DFT results

Within PBE0, F on O's site next to S on O's site in β-Ga2O3 (C2/m) (remark: the host may rearrange around F_O–S_O(+5); F_O–S_O(+5) may not be converged) is found to have a charge-state transition level (3+/5+) referenced to the VBM of 1.32 eV.